Calculated properties

Formula & Symmetry & Case & Method & Result \\
\hline
bixbyite indium sesquioxide & Ia$\bar{3}$ & N-Zn pair (NO–ZnIn), charge +3, spin 1/2, on the In site with 6 O at a mean 2.19 Å, about C1 symmetry, nucleus: Zn with 1 N at 1.93 Å and 3 O at 1.93 to 1.95 Å, part of the defect, 1.93 Å from the atom with the most spin & r²SCAN on HSE06 geometries & quadrupole coupling eQVzz/h of ⁶⁷Zn 28.0 MHz; net spin on the atom (in its Voronoi cell) 0.030 electrons \\
InGaZnO4 & P2/m & Au on Ga's site, Ga and Zn ordered in rows, charge -1, spin 1/2, about Cs symmetry, nucleus: Zn with 5 O at 1.99 to 2.12 Å, 3.13 Å from the atom with the most spin, mean of 2 alike & r²SCAN on HSE06 geometries & quadrupole coupling eQVzz/h of ⁶⁷Zn -11.5 MHz; net spin on the atom (in its Voronoi cell) -0.001 electrons \\
α-aluminium oxide & R$\bar{3}$c & Zn-vacancy pair (ZnAl–VO), charge 0, spin 1/2, about C1 symmetry, nucleus: Zn with 4 O at 1.96 to 2.17 Å, part of the defect and with the most spin & HSE06 & quadrupole coupling eQVzz/h of ⁶⁷Zn 25.2 MHz; field-gradient asymmetry η 0.37; net spin on the atom (in its Voronoi cell) 0.271 electrons; net s spin on the atom (in its PAW sphere) 0.051 electrons; net p spin on the atom (in its PAW sphere) 0.055 electrons; net d spin on the atom (in its PAW sphere) 0.012 electrons \\
wurtzite zinc(II) oxide & P6$_3$mc & Zn-site Pd (PdZn), charge 0, spin 1, about Cs symmetry, nucleus: Zn with 4 O at 1.97 to 1.98 Å, 3.2 Å from the atom with the most spin & DD-PBE0 on HSE06 geometries & quadrupole coupling eQVzz/h of ⁶⁷Zn 3.14 MHz; net spin on the atom (in its Voronoi cell) 0.002 electrons \\